DFT results

HSE06 predicts that the (100) surface of PtNi2Cu5 [I4/mmm] (3.6 Å film) (remark: doubtful: it includes the strain energy of another functional's geometry) has an E_surf of 1.32 J/m2. PBEsol predicts that WCrTa2N2 [P4mm] has a D(E) averaged from about 0.4 eV below to about 0.4 eV above E_F of 0.305 states/eV per atom, a Voigt–Reuss–Hill shear modulus of 188.3 GPa, a VRH-averaged elastic modulus E of 476.0 GPa, a mixing energy relative to TaCrN and TaWN in the P4/nmm structure of -9.034 meV/atom, a ν_H of 0.264 and a polycrystalline longitudinal sound velocity of 6.252 km s⁻¹. PET-OMat-S+D3(BJ) (machine-learned potential) predicts that a two-dimensional crystal of BiSbSeTe2 [Cm] (1-layer) has a ΔH_f of -0.14 eV atom⁻¹. vdW-DF3-opt2 gives a (010)-oriented Sn2RuLa5 surface [Pbam] (18.7 Å thick film) a WF of 3.17 eV. BLYP gives V_Ta× in AgCo4Ta [F-43m] (calculated in a cell of 24 atoms) a D(E) averaged from about 0.4 eV below to about 0.4 eV above E_F of 1.329 states/eV per atom, a spin polarization around the Fermi energy of -54.18 %, a total magnetization of the cell of 17.34 μB and a largest on-site spin moment of 1.221 μB. r2SCAN gives In_Al (next to 6 Al, 6 Ni and 2 Pt) in Al3Ni2Pt [Pmmm] (1 out of 12) an a-axis length of 2.969 Å, a b lattice parameter of 5.883 Å, a c of 8.899 Å, a mean dopant-site bond length (CN = 14) of 2.788 Å and a relative variation of the volume per atom of 2.348 %. r2SCAN+D3(BJ)-ATM gives Re substituting for Mg in chalcopyrite MgSiP2 [I-42d] (10% Re) a total magnetization of the cell of 1 μB and a largest on-site spin moment of 0.371 μB. GAM gives Cd_Al in AlBiO3 [P4mm] (1 out of 8) (remark: doubtful: the moment doesn't fit the electron count, so bands are partly filled on this k-mesh) a total magnetization of the cell of 0.590 μB and a largest on-site spin moment of 0.054 μB. PET-OMat-S (machine-learned potential) predicts that Te_Se (next to 3 Hf) in ZrHf2S4Se2 [P3m1] (1 out of 8) (remark: doubtful: it includes the strain energy of another functional's geometry) has a substitutional energy of 0.81 eV. HSE06 predicts that V_Lu× (site 2 of 2) in lutetium sesquitelluride (Lu2Te3) [Fddd] (Te-rich limit, 40-atom supercell) (remark: doubtful: it includes the strain energy of another functional's geometry) has a defect formation energy of 2.77 eV. HSEsol gives a (110)-oriented CsCl-type CuGd surface (12.2 Å thick film) (remark: doubtful) a magnetic moment of 3.80 μB per atom. HISS gives LaCu2Bi2S2O4 [I4/mmm] a D(E) averaged from about 0.4 eV below to about 0.4 eV above E_F of 0.256 states/eV per atom.